## ethylenediamine-mediated hydrolysis of the Si–O linkage in the SiO₂ model compound Si(OH)F₂-OSiH₃ under aqueous conditions, 3 added explicit waters, c(etchant) = 1 mol/L, along the associative path
ωB97M-V/C-PCM//B3LYP-D4 results
remark: this method missed its lab check; the change with temperature is unreliable
per-bond log10 TST rate (rate in s⁻¹) for 1 M etchant at T = 80 °C: 4.9

## the aqueous cleavage of the Si-O bond of Si(CH3)(OH)2-OH (a cluster model of a low-k organosilicate) by HF with H3O⁺, 3 further explicit waters, etchant at 1 mol/L, its parts already together, associative path
PBE0-D3(BJ)/SMD//B3LYP-D4 results
remark: this method missed its lab check; the change with temperature is unreliable
decadic logarithm of the Eyring–Polanyi rate per bond in s⁻¹ at 80 °C with the pre-formed etchant complex at 1 mol dm⁻³: 1.3

## HF-assisted hydrolysis of the Ge–Si bond in the SiGe cluster model GeH₂(SiH₃)-SiH₃ in aqueous solution, 3 extra explicit H2O, [etchant] = 1 M, direct route, no adduct
r²SCAN-D4/SMD//B3LYP-D4 results
remark: this method missed its lab check; the change with temperature is unreliable; ωB97M-V's barriers for Ge and SiGe are far above those from measured etch rates
per-bond log10 TST rate (rate in s⁻¹) for 1 M etchant at T = 80 °C: -14.7

## the aqueous cleavage of the Ta-O bond of TaO(OH)2-OTaO(OH)2 (a cluster model of Ta2O5) by HF with H3O⁺, 3 further explicit waters, etchant at 1 mol/L, its parts already together, a path on which the metal first binds the new group
ωB97M-V/C-PCM//B3LYP-D4 results
remark: this method missed its lab check; the change with temperature is unreliable; the metal has fewer neighbors than in many solids, so may react far more easily than its film; the metal may hold too few waters; ωB97M-V's barriers on metals are below measured ones; forms with a further bridge, which can be much lower, were left out
decadic logarithm of the Eyring–Polanyi rate per bond in s⁻¹ at 80 °C with the pre-formed etchant complex at 1 mol dm⁻³: -0.5